Relaxed structures from a DFT study of the reaction O-Si(OEt)3* + H2O → O-Si(OH)(OEt)2* + EtOH (co-reactant's ligand exchange; following O-H* + Si(OEt)4 → O-Si(OEt)3* + EtOH; the grafted Si is bonded to one O of the surface) on hydroxylated α-Al2O3(0001), with 15.3 bridging OH per nm²

They can include metastable forms, forms that only their symmetry keeps from distorting, and reference structures, such as a clean host or a free molecule. Many lattices were held, and may come from another functional. Learned potentials proposed many of the starting structures, and made any amorphous part.

A slab (49 Al, 4 C, 31 H, 87 O and 1 Si atoms), relaxed in r2SCAN+rVV10 with the first 35 atoms held:
172
Lattice="12.5758 0 0 -6.2879 10.891 0 0 0 25" pbc="T T F"
Al 0.001 0 6
Al 8.085 1.556 6
Al 3.594 3.112 6
Al -0.897 4.668 6
Al 7.187 6.224 6
Al 2.696 7.78 6
Al -1.796 9.335 6
O 11.002 0.59 6.137
O 1.299 1.069 6.137
O 3.871 1.453 6.137
O 6.511 2.146 6.137
O 9.383 2.625 6.137
O -0.621 3.009 6.137
O 2.019 3.702 6.137
O 4.892 4.181 6.137
O 7.464 4.565 6.137
O -2.472 5.258 6.137
O 0.401 5.737 6.137
O 2.972 6.121 6.137
O 5.612 6.814 6.137
O -4.091 7.293 6.137
O -1.519 7.677 6.137
O 1.121 8.369 6.137
O 3.994 8.848 6.137
O 6.565 9.233 6.137
O -3.37 9.925 6.137
O -0.498 10.404 6.137
O 2.074 10.788 6.137
Al 5.39 1.038 7.002
Al 0.899 2.594 7.002
Al 8.984 4.149 7.002
Al 4.492 5.705 7.002
Al 0.001 7.261 7.002
Al -4.49 8.817 7.002
Al 3.594 10.373 7.002
Al 2.696 0.519 7.277
Al 10.78 2.075 7.279
Al 6.289 3.631 7.278
Al 1.797 5.188 7.28
Al -2.694 6.742 7.278
Al 5.391 8.299 7.279
Al 0.898 9.855 7.278
O 4.276 0.066 8.276
O 6.789 0.559 8.277
O 9.599 0.932 8.28
O -0.215 1.624 8.28
O 2.297 2.116 8.275
O 5.109 2.487 8.276
O 7.87 3.177 8.28
O 10.382 3.669 8.276
O 0.616 4.046 8.28
O 3.376 4.737 8.282
O 5.888 5.226 8.273
O 8.7 5.598 8.275
O -1.111 6.288 8.279
O 1.398 6.783 8.278
O 4.204 7.154 8.283
O 6.97 7.847 8.276
O -3.095 8.339 8.271
O -0.28 8.711 8.276
O 2.479 9.404 8.278
O 4.991 9.895 8.277
O -4.774 10.268 8.276
Al 3.596 3.11 9.146
Al 7.186 6.221 9.145
Al 2.691 7.783 9.146
Al -1.795 9.333 9.146
Al 0.003 0.001 9.15
Al 8.087 1.554 9.154
Al -0.898 4.666 9.151
Al 5.391 1.035 9.606
Al 0.898 2.596 9.607
Al 8.982 4.147 9.605
Al 4.485 5.707 9.609
Al -0.001 7.266 9.611
Al -4.493 8.818 9.603
Al 3.593 10.375 9.608
O -1.534 7.896 10.44
O 8.364 0.117 10.468
O 11.189 0.479 10.468
O 1.113 0.966 10.462
O 3.872 1.678 10.456
O 6.699 2.032 10.464
O 9.199 2.518 10.466
O -0.619 3.237 10.46
O 2.206 3.586 10.463
O 4.71 4.074 10.456
O 7.463 4.786 10.458
O -2.285 5.14 10.458
O 0.223 5.643 10.481
O 2.949 6.342 10.476
O 5.803 6.699 10.452
O 8.296 7.185 10.453
O 1.316 8.261 10.468
O 3.812 8.743 10.459
O 6.568 9.46 10.458
O -3.188 9.815 10.459
O -0.688 10.296 10.454
Al 2.697 0.519 11.377
Al 10.786 2.077 11.385
Al 6.294 3.627 11.381
Al 1.799 5.173 11.403
Al -2.701 6.738 11.366
Al 5.406 8.3 11.379
Al 0.892 9.855 11.392
Al 12.557 0.021 11.722
Al 8.069 1.575 11.724
Al 3.579 3.128 11.707
Al -0.914 4.69 11.721
Al 7.164 6.241 11.711
Al 2.697 7.798 11.704
Al -1.824 9.355 11.711
O 4.252 7.315 12.503
O -0.278 8.904 12.511
O 6.936 0.448 12.592
H 4.834 0.583 12.638
O 9.613 1.099 12.567
O -0.415 1.547 12.624
O 2.459 2.003 12.61
H 0.34 2.161 12.639
O 5.116 2.659 12.564
O 7.665 3.099 12.625
O -2.034 3.556 12.61
H 8.417 3.718 12.645
O 0.629 4.244 12.57
O 3.187 4.661 12.591
O 6.043 5.109 12.606
H 3.935 5.284 12.589
O 8.703 5.761 12.555
O -1.343 6.213 12.606
H -0.628 6.868 12.603
O 6.778 7.766 12.616
O -2.946 8.22 12.593
H 7.541 8.371 12.638
O 2.299 9.317 12.646
O 5.15 9.776 12.609
H 3.043 9.95 12.629
O -4.763 10.441 12.562
O -2.224 10.879 12.618
O 1.604 6.721 12.734
H 7.242 0.142 13.449
H 2.895 1.686 13.407
H -1.623 3.272 13.432
H 6.455 4.821 13.426
H 4.405 7.363 13.448
H -2.562 7.942 13.43
H 5.55 9.454 13.423
H 9.777 1.366 13.473
H 5.284 2.93 13.467
H 0.815 4.455 13.495
H 8.877 6.035 13.456
H -0.112 8.762 13.452
H -4.599 10.706 13.467
Si 1.59 6.801 14.342
H 2.953 8.454 14.571
O 0.233 7.624 14.771
H 3.365 4.553 14.918
H 1.656 2.733 15.045
O 2.895 7.573 14.977
O 1.463 5.35 15.078
H -2.28 7.148 15.492
H -1.964 8.9 15.461
C 2.546 4.594 15.642
C 2.042 3.205 15.954
C -1.777 7.971 16.008
C -0.293 7.692 16.094
H 2.854 2.587 16.35
H 2.895 5.105 16.546
H -0.104 6.744 16.612
H 0.224 8.488 16.646
H 1.239 3.236 16.695
H -2.212 8.068 17.006

A slab (49 Al, 4 C, 31 H, 87 O and 1 Si atoms), relaxed in r2SCAN+rVV10 with the first 35 atoms held:
172
Lattice="12.5758 0 0 -6.2879 10.891 0 0 0 25" pbc="T T F"
Al 0.001 0 6
Al 8.085 1.556 6
Al 3.594 3.112 6
Al -0.897 4.668 6
Al 7.187 6.224 6
Al 2.696 7.78 6
Al -1.796 9.335 6
O 11.002 0.59 6.137
O 1.299 1.069 6.137
O 3.871 1.453 6.137
O 6.511 2.146 6.137
O 9.383 2.625 6.137
O -0.621 3.009 6.137
O 2.019 3.702 6.137
O 4.892 4.181 6.137
O 7.464 4.565 6.137
O -2.472 5.258 6.137
O 0.401 5.737 6.137
O 2.972 6.121 6.137
O 5.612 6.814 6.137
O -4.091 7.293 6.137
O -1.519 7.677 6.137
O 1.121 8.369 6.137
O 3.994 8.848 6.137
O 6.565 9.233 6.137
O -3.37 9.925 6.137
O -0.498 10.404 6.137
O 2.074 10.788 6.137
Al 5.39 1.038 7.002
Al 0.899 2.594 7.002
Al 8.984 4.149 7.002
Al 4.492 5.705 7.002
Al 0.001 7.261 7.002
Al -4.49 8.817 7.002
Al 3.594 10.373 7.002
Al 2.696 0.519 7.279
Al 10.78 2.074 7.279
Al 6.289 3.631 7.278
Al 1.798 5.188 7.279
Al -2.694 6.742 7.278
Al 5.39 8.299 7.279
Al 0.899 9.855 7.277
O 4.277 0.066 8.28
O 6.788 0.559 8.277
O 9.599 0.933 8.277
O -0.214 1.624 8.278
O 2.297 2.117 8.278
O 5.108 2.488 8.277
O 7.87 3.178 8.278
O 10.381 3.671 8.274
O 0.619 4.046 8.28
O 3.376 4.735 8.283
O 5.888 5.225 8.275
O 8.7 5.599 8.276
O -1.111 6.288 8.279
O 1.399 6.782 8.276
O 4.204 7.151 8.282
O 6.97 7.847 8.276
O -3.094 8.339 8.274
O -0.281 8.711 8.277
O 2.478 9.404 8.275
O 4.992 9.896 8.274
O -4.773 10.269 8.277
Al 3.597 3.111 9.148
Al -0.896 4.665 9.145
Al 7.185 6.222 9.147
Al 2.692 7.783 9.147
Al -1.795 9.332 9.149
Al 0.002 0.001 9.15
Al 8.087 1.555 9.151
Al 5.392 1.034 9.607
Al 0.899 2.596 9.61
Al 8.979 4.149 9.604
Al 4.485 5.707 9.611
Al 0.001 7.263 9.607
Al -4.494 8.82 9.605
Al 3.592 10.375 9.606
O -1.528 7.897 10.448
O 3.811 8.741 10.445
O 8.362 0.124 10.458
O 11.188 0.481 10.463
O 1.114 0.967 10.464
O 3.871 1.674 10.459
O 6.698 2.033 10.463
O 9.197 2.522 10.463
O -0.624 3.237 10.451
O 2.209 3.589 10.475
O 4.706 4.075 10.465
O 7.464 4.788 10.459
O -2.286 5.145 10.458
O 0.224 5.642 10.476
O 2.954 6.334 10.481
O 5.802 6.7 10.454
O 8.297 7.187 10.454
O 1.312 8.253 10.463
O 6.566 9.461 10.457
O -3.185 9.812 10.464
O -0.684 10.293 10.463
Al 2.697 0.514 11.383
Al 10.782 2.076 11.381
Al 6.297 3.628 11.383
Al 1.799 5.177 11.407
Al -2.704 6.741 11.367
Al 5.4 8.3 11.387
Al 0.902 9.851 11.387
Al 12.554 0.022 11.721
Al 8.065 1.572 11.721
Al 3.585 3.115 11.711
Al -0.92 4.691 11.706
Al 7.161 6.246 11.714
Al 2.701 7.804 11.705
Al -1.816 9.353 11.718
O 4.251 7.324 12.51
O -0.272 8.867 12.538
O 6.932 0.441 12.595
H 4.836 0.584 12.645
O 9.608 1.106 12.567
O -0.42 1.549 12.62
O 2.457 2 12.616
H 0.338 2.159 12.638
O 5.125 2.648 12.559
O 7.665 3.096 12.624
O -2.034 3.561 12.61
H 8.419 3.713 12.648
O 0.616 4.235 12.55
O 3.195 4.635 12.642
O 6.04 5.109 12.602
H 3.945 5.263 12.64
O 8.705 5.767 12.559
O -1.323 6.224 12.601
H -0.612 6.888 12.571
O 6.78 7.771 12.617
O -2.945 8.22 12.598
H 7.538 8.382 12.635
O 2.275 9.325 12.603
O 5.138 9.783 12.595
H 3.029 9.94 12.649
O -4.766 10.44 12.563
O -2.218 10.874 12.623
O 1.639 6.703 12.735
H 7.278 0.138 13.439
H 2.871 1.686 13.425
H -1.613 3.26 13.421
H 6.435 4.831 13.433
H -2.554 7.928 13.427
H 5.488 9.474 13.435
H 9.761 1.391 13.469
H 5.305 2.895 13.467
H 0.739 4.43 13.489
H 8.855 6.055 13.46
H 4.286 7.507 13.456
H -0.081 8.888 13.479
H -4.608 10.696 13.472
Si 1.673 6.697 14.349
H 2.374 4.68 14.371
O 1.689 5.147 14.9
O 3.007 7.483 14.881
H -1.242 6.201 14.987
O 0.395 7.461 15.021
H 4.046 9.877 15.314
H -1.968 8.582 15.411
C -0.71 6.846 15.695
H 5.207 8.616 15.781
C 4.275 9.116 16.065
C -1.614 7.937 16.222
C 3.146 8.113 16.151
H 2.205 8.608 16.42
H -0.333 6.223 16.514
H -2.485 7.502 16.722
H 3.359 7.351 16.912
H -1.083 8.568 16.939
H 4.43 9.609 17.028

A slab (49 Al, 4 C, 31 H, 87 O and 1 Si atoms), relaxed in r2SCAN+rVV10 with the first 35 atoms held:
172
Lattice="12.5758 0 0 -6.2879 10.891 0 0 0 25" pbc="T T F"
Al 0.001 0 6
Al 8.085 1.556 6
Al 3.594 3.112 6
Al -0.897 4.668 6
Al 7.187 6.224 6
Al 2.696 7.78 6
Al -1.796 9.335 6
O 11.002 0.59 6.137
O 1.299 1.069 6.137
O 3.871 1.453 6.137
O 6.511 2.146 6.137
O 9.383 2.625 6.137
O -0.621 3.009 6.137
O 2.019 3.702 6.137
O 4.892 4.181 6.137
O 7.464 4.565 6.137
O -2.472 5.258 6.137
O 0.401 5.737 6.137
O 2.972 6.121 6.137
O 5.612 6.814 6.137
O -4.091 7.293 6.137
O -1.519 7.677 6.137
O 1.121 8.369 6.137
O 3.994 8.848 6.137
O 6.565 9.233 6.137
O -3.37 9.925 6.137
O -0.498 10.404 6.137
O 2.074 10.788 6.137
Al 5.39 1.038 7.002
Al 0.899 2.594 7.002
Al 8.984 4.149 7.002
Al 4.492 5.705 7.002
Al 0.001 7.261 7.002
Al -4.49 8.817 7.002
Al 3.594 10.373 7.002
Al 2.696 0.518 7.278
Al 10.78 2.074 7.279
Al 6.29 3.63 7.278
Al 1.797 5.187 7.278
Al -2.694 6.743 7.277
Al 5.39 8.3 7.281
Al 0.899 9.855 7.277
O 4.277 0.067 8.278
O 6.789 0.561 8.276
O 9.6 0.932 8.278
O -0.214 1.623 8.28
O 2.297 2.115 8.276
O 5.108 2.489 8.278
O 7.869 3.178 8.28
O 10.38 3.67 8.273
O 0.617 4.045 8.279
O 3.376 4.735 8.284
O 5.886 5.225 8.277
O 8.699 5.599 8.274
O -1.11 6.288 8.276
O 1.401 6.78 8.277
O 4.203 7.15 8.285
O 6.969 7.847 8.277
O -3.094 8.341 8.271
O -0.279 8.71 8.275
O 2.48 9.403 8.276
O 4.992 9.894 8.277
O -4.773 10.269 8.277
Al 3.594 3.109 9.145
Al -0.898 4.665 9.145
Al 7.185 6.223 9.144
Al 2.691 7.784 9.147
Al -1.792 9.334 9.148
Al 0.002 0 9.153
Al 8.088 1.554 9.154
Al 5.396 1.036 9.607
Al 0.895 2.593 9.608
Al 8.979 4.148 9.604
Al 4.484 5.705 9.612
Al 0.001 7.265 9.606
Al -4.491 8.822 9.603
Al 3.593 10.373 9.61
O 8.304 7.187 10.448
O -1.528 7.898 10.439
O 8.362 0.122 10.46
O 11.19 0.479 10.465
O 1.115 0.969 10.468
O 3.873 1.676 10.458
O 6.697 2.038 10.466
O 9.196 2.521 10.463
O -0.626 3.235 10.453
O 2.205 3.583 10.47
O 4.698 4.078 10.47
O 7.463 4.793 10.457
O -2.286 5.145 10.453
O 0.219 5.641 10.473
O 2.954 6.324 10.494
O 5.798 6.703 10.462
O 1.321 8.248 10.459
O 3.814 8.734 10.454
O 6.57 9.464 10.457
O -3.183 9.813 10.463
O -0.682 10.296 10.456
Al 2.698 0.513 11.377
Al 10.779 2.074 11.384
Al 6.295 3.641 11.389
Al 1.781 5.166 11.398
Al -2.692 6.745 11.368
Al 5.409 8.307 11.391
Al 0.908 9.847 11.388
Al 12.554 0.02 11.728
Al 8.062 1.578 11.727
Al 3.591 3.117 11.704
Al -0.93 4.688 11.707
Al 7.189 6.256 11.706
Al 2.706 7.785 11.705
Al -1.807 9.353 11.716
O -0.264 8.886 12.513
O 6.938 0.44 12.596
H 4.856 0.574 12.635
O 9.607 1.105 12.561
O -0.424 1.546 12.626
O 2.485 1.993 12.64
O 5.128 2.664 12.565
O 7.657 3.108 12.624
O -2.048 3.559 12.602
O 0.599 4.234 12.565
O 3.181 4.645 12.609
O 6.035 5.15 12.584
O 8.718 5.766 12.553
O -1.324 6.219 12.603
H 4.469 6.402 12.604
H -0.605 6.871 12.577
O 4.257 7.355 12.593
O 6.797 7.778 12.601
O -2.932 8.222 12.6
H 7.55 8.394 12.627
O 2.294 9.304 12.608
O 5.131 9.775 12.587
H 3.051 9.916 12.649
O -4.761 10.444 12.563
O -2.211 10.878 12.619
H 0.323 2.169 12.651
H 8.413 3.723 12.651
O 1.606 6.705 12.742
H 7.269 0.117 13.439
H 2.966 1.617 13.385
H -1.648 3.281 13.431
H -2.532 7.935 13.427
H -0.035 8.805 13.45
H 5.428 9.429 13.433
H 9.781 1.344 13.472
H 5.326 2.905 13.47
H 0.676 4.515 13.491
H 2.781 4.465 13.465
H 6.361 4.91 13.454
H 8.887 6.036 13.456
H -4.61 10.697 13.474
H 3.767 7.386 14.239
Si 1.683 6.81 14.351
O 0.553 7.889 14.864
O 1.247 5.329 14.952
O 3.134 7.175 14.97
H 1.666 2.738 15.059
H -0.939 9.888 15.66
H 0.745 10.445 15.698
C 1.401 3.199 16.016
H 2.939 4.729 15.984
H 0.316 3.128 16.129
C 1.848 4.643 16.053
C 0.493 8.369 16.208
C 0.012 9.803 16.194
H 1.484 8.3 16.672
H 1.87 2.63 16.823
H -0.199 7.732 16.775
H 1.54 5.123 16.991
H -0.128 10.171 17.214
